First-principles data

Q: What does a mean-field microkinetic model on rev-vdW-DF2 (worse than guessing on published processes) give for thermal atomic layer deposition of ruthenium on Ru(0001) from sequential pulses of ruthenocene, O$_2$ and H$_2$ (doses: 10 Pa for 2 s then 100 Pa for 10 s then 100 Pa for 10 s, with 5 s purges) (remark: this model missed its lab check; the model has no sink for the precursor's carbon, so any that stays limits growth; no growth of Ru, with solid RuO2 favoured; that may be false, as this functional puts deposition too far uphill)?
A: The net Ru growth per cycle (100 °C) is 0.00 atoms/nm².